First-principles data

Q: What does r²SCAN give for Na2O2 [P-62m]?
A: The energy separation between the two highest valence bands is 0.00 eV.

Q: What does r²SCAN give for La4AgAu [P4/mcc]?
A: The minimum La–Au interatomic distance is 3.22 Å and the minimum La–Ag interatomic distance is 3.28 Å.

Task: estimate the r²SCAN result for Na2LiCe3S6 [C2/m].
Answer: fully spin-polarised energy range at the top of the valence band 2.02 eV and energy of the other spin channel's band edge above the conduction band minimum 0.20 eV

Task: estimate the r²SCAN result for FeZn5 [Cm].
Answer: Fe 3d orbital occupancy per atom 7.0, barycentre of the filled part of the Fe 3d band referenced to the Fermi energy -2.33 eV, Zn 3d orbital occupancy per atom 10 and barycentre of the filled part of the Zn 3d band referenced to the Fermi energy -7.83 eV